Simulation summary

formula	method	result
Fm-3m Ag(111) on Fm-3m BaF2(111)	r2SCAN+rVV10	shortest interatomic distance across the interface 2.58 angstrom; interface dipole barrier 0.995 eV
Fm-3m Ag(110) on top of Pm-3m Sr3BiN(110)	r2SCAN+rVV10	shortest interatomic distance across the interface 2.38 angstrom; interface dipole barrier 2.41 eV
Pm-3m ZrIr3(100) on P-4m2 CdZnTe2(001) [zincblende (100)]	r2SCAN+rVV10	shortest interatomic distance across the interface 2.49 angstrom; interface dipole barrier 0.420 eV
P63/mmc PdTe(10-10) on F-43m AlAs(110)	r2SCAN+rVV10	shortest interatomic distance across the interface 2.55 angstrom; interface dipole barrier 0.0644 eV
P42/mnm MoO2(100) on F-43m CdSe(110)	r2SCAN+rVV10	shortest interatomic distance across the interface 2.19 angstrom; interface dipole barrier -0.190 eV
Im-3m Ta(100) on P42/nmc ZrO2(001)	r2SCAN+rVV10	shortest interatomic distance across the interface 1.99 angstrom; interface dipole barrier -0.351 eV
Pm-3m ScAl3(110) on top of P4_2/mnm SnO2(100)	r2SCAN+rVV10	shortest interatomic distance across the interface 1.75 angstrom; interface dipole barrier -2.44 eV
Pmmn Ag3Sn(100) on top of R-3 CaSnF6(01-12)	r2SCAN+rVV10	shortest interatomic distance across the interface 2.70 angstrom; interface dipole barrier -0.185 eV
I4_1/amd Sn(110) on top of P2_1/c As2Se3(010)	r2SCAN+rVV10	shortest interatomic distance across the interface 2.92 angstrom; interface dipole barrier -0.0148 eV
Fm-3m LaTe(100) on top of P2/c MgWO4(11-1)	r2SCAN+rVV10	shortest interatomic distance across the interface 2.28 angstrom; interface dipole barrier -1.46 eV
Cmcm CaPtO3(110) on top of I-42d SiO2(110), coincidence cell 2	r2SCAN+rVV10	shortest interatomic distance across the interface 1.64 angstrom; interface dipole barrier -3.68 eV
Pnma TiSi(001) on top of I4_1/a BaMoO4(101)	r2SCAN+rVV10	shortest interatomic distance across the interface 2.02 angstrom; interface dipole barrier 2.36 eV
I4/mmm WSi2(110) on top of P6_3mc GaN(11-20), coincidence cell 2	r2SCAN+rVV10	shortest interatomic distance across the interface 1.82 angstrom; interface dipole barrier -0.118 eV
P6_3/mcm Ti5Si3(10-10) on top of P2/c Lu2WO6(001)	r2SCAN+rVV10	shortest interatomic distance across the interface 1.82 angstrom
Fd-3m NdMg2(110) on top of R-3 BaSnF6(01-12)	r2SCAN+rVV10	shortest interatomic distance across the interface 1.92 angstrom; interface dipole barrier 0.00173 eV
Fm-3m Ag(100) on top of Pm-3m KHgF3(100)	r2SCAN+rVV10	shortest interatomic distance across the interface 2.21 angstrom; interface dipole barrier -1.32 eV